r²SCAN predicts that SrCo$_{3}$Si$_{7}$ (space group R-3c) has a formation energy from the elements of -0.25 eV atom⁻¹.
r²SCAN predicts that orthorhombic Ni$_{4}$B$_{3}$ has a formation energy from the elements of -0.28 eV atom⁻¹. Experiment gives it a formation enthalpy of -179.1 kJ/mol (orthorhombic, 298 K).
r²SCAN gives Mg$_{3}$Ag$_{6}$Zn (space group P2$_{1}$/m) a formation energy from the elements of -0.14 eV atom⁻¹.
r²SCAN gives Ag$_{8}$Ga (space group I4/mmm) a formation energy from the elements of 0.01 eV atom⁻¹.